First-principles data

Task: estimate the r²SCAN+rVV10 result for NaUBr₄ in C2/m.
Answer: m_e* along b 0.68 m0, electron effective mass at 3° from the a axis 1.1 m0 and electron mass 3° off the ab-plane normal 18 m0

Task: estimate the r2SCAN meta-GGA result for NaMgCl3 in R-3.
Answer: effective mass of conduction electrons within the a–b plane 0.39 m0 and c-axis electron effective mass 0.40 m0

Q: What does r²SCAN+rVV10 give for Cs₃DyY₂S₆ in C2/m?
A: The electron effective mass along a is 0.44 m0, the m_e* along b is 0.45 m0 and the effective electron mass along c* is 0.57 m0.

Task: estimate the r2SCAN meta-GGA result for Nd(SO₄)(OH) (neodymium sulfate hydroxide) in P2₁/c.
Answer: electron mass 18° off the ab-plane normal 1.4 m0, electron effective mass at 18° from the a axis 2.4 m0 and m_e* along b 9.2 m0

Task: estimate the r2SCAN meta-GGA result for Sr₂MnHfS₅ in Cmc2₁.
Answer: electron effective mass along a 0.24 m0, c-axis electron effective mass 1.1 m0 and m_e* along b 4.5 m0

Task: estimate the r2SCAN meta-GGA result for NaCoNp2O8 in Cmmm.
Answer: m_e* along b 3.6 m0 and electron effective mass along a 8.8 m0

Q: What does r²SCAN+rVV10 give for C3H6N8Na2O4 in P-1?
A: The electron effective mass at 6° from the a axis is 6.4 m0, the electron mass 17° off the ab-plane normal is 12 m0 and the effective mass of electrons at an angle of 20° to the crystallographic b axis is 46 m0.

Q: What does r²SCAN+rVV10 give for Rb₂MnSiS₄ in Fddd?
A: The m_e* along b is 6.8 m0, the electron effective mass along a is 9.1 m0 and the c-axis electron effective mass is 16 m0.

Q: What does r²SCAN+U give for Na₃Ag₃NiF₈ in R3̄m?
A: The effective mass of conduction electrons within the a–b plane is 0.65 m0 and the c-axis electron effective mass is 0.58 m0.

Task: estimate the r²SCAN+rVV10 result for Ba₃BiAs in P2₁/c.
Answer: effective electron mass at 12° to the [101] direction 0.23 m0, effective electron mass at 10° to the [101̄] direction 0.25 m0 and m_e* along b 0.38 m0

Q: What does r2SCAN meta-GGA give for Na₂CoCuH₆ in P3̄m1?
A: The effective mass of conduction electrons within the a–b plane is 0.85 m0 and the c-axis electron effective mass is 0.45 m0.

Task: estimate the r²SCAN+rVV10 result for C₅H₁₀Cl₂CuN₄ in P1̄.
Answer: effective electron mass at 3° to the [111] direction 30 m0

Task: estimate the r2SCAN meta-GGA result for CsIn(HPO4)2 in P21/c.
Answer: electron effective mass at 21° from the a axis 0.50 m0, effective electron mass at 5° to the [101] direction 0.56 m0 and m_e* along b 0.57 m0

Q: What does r²SCAN+rVV10 give for C26H16N8O2 in P-1?
A: The effective electron mass at 16° to the [11̄0] direction is 1.3 m0, the effective electron mass at 12° to the [101̄] direction is 3.5 m0 and the effective electron mass at 15° to the [111] direction is 21 m0.

Task: estimate the r²SCAN+U result for MgZn₆V₁₂O₂₄ in P1.
Answer: m_e* along b 27 m0

Q: What does r2SCAN meta-GGA give for LiOsF₆ in R3̄?
A: The effective mass of conduction electrons within the a–b plane is 25 m0 and the c-axis electron effective mass is 18 m0.